Calculated properties

gaseous AlO(OH), name: hydroxooxoaluminium by G0W0@ωB97X-D3(BJ)//ωB97X-D3(BJ) (remark: not checked against measurements) => binding energy of occupied level 2 (counted from the highest, with levels of like energy grouped) 11.2 eV, binding energy of occupied level 3 (counted from the highest, with levels of like energy grouped) 13.9 eV, binding energy of occupied level 4 (counted from the highest, with levels of like energy grouped) 14.4 eV, binding energy of occupied level 5 (counted from the highest, with levels of like energy grouped) 19.3 eV, binding energy of occupied level 6 (counted from the highest, with levels of like energy grouped) 26.5 eV, binding energy of occupied level 7 (counted from the highest, with levels of like energy grouped) 32.3 eV
gaseous AlMe(OH2), name: aqua(methyl)aluminium by G0W0@ωB97X-D3(BJ)//ωB97X-D3(BJ) (remark: not checked against measurements) => binding energy of occupied level 2 (counted from the highest, with levels of like energy grouped) 11.1 eV, binding energy of occupied level 3 (counted from the highest, with levels of like energy grouped) 13.3 eV, binding energy of occupied level 4 (counted from the highest, with levels of like energy grouped) 14.4 eV, binding energy of occupied level 5 (counted from the highest, with levels of like energy grouped) 17.0 eV, binding energy of occupied level 6 (counted from the highest, with levels of like energy grouped) 20.5 eV, binding energy of occupied level 7 (counted from the highest, with levels of like energy grouped) 21.4 eV
gaseous SnHCl, name: chlorohydridotin by G0W0@ωB97X-D3(BJ)//ωB97X-D3(BJ) (remark: not checked against measurements) => binding energy of occupied level 2 (counted from the highest, with levels of like energy grouped) 11.5 eV, binding energy of occupied level 3 (counted from the highest, with levels of like energy grouped) 12.2 eV, binding energy of occupied level 4 (counted from the highest, with levels of like energy grouped) 16.0 eV, binding energy of occupied level 5 (counted from the highest, with levels of like energy grouped) 24.3 eV
gaseous AlH(NMe3), name: hydrido(trimethylamine)aluminium by G0W0@ωB97X-D3(BJ)//ωB97X-D3(BJ) (remark: not checked against measurements) => binding energy of occupied level 2 (counted from the highest, with levels of like energy grouped) 10.2 eV, binding energy of occupied level 3 (counted from the highest, with levels of like energy grouped) 12.2 eV, binding energy of occupied level 4 (counted from the highest, with levels of like energy grouped) 13.8 eV, binding energy of occupied level 5 (counted from the highest, with levels of like energy grouped) 14.1 eV, binding energy of occupied level 6 (counted from the highest, with levels of like energy grouped) 15.0 eV, binding energy of occupied level 7 (counted from the highest, with levels of like energy grouped) 16.9 eV
gaseous AlBrI2, name: bromodiiodoaluminium by G0W0@ωB97X-D3(BJ)//ωB97X-D3(BJ) (remark: not checked against measurements) => binding energy of occupied level 2 (counted from the highest, with levels of like energy grouped) 10.3 eV, binding energy of occupied level 3 (counted from the highest, with levels of like energy grouped) 10.6 eV, binding energy of occupied level 4 (counted from the highest, with levels of like energy grouped) 11.0 eV, binding energy of occupied level 5 (counted from the highest, with levels of like energy grouped) 11.7 eV, binding energy of occupied level 6 (counted from the highest, with levels of like energy grouped) 12.2 eV, binding energy of occupied level 7 (counted from the highest, with levels of like energy grouped) 12.4 eV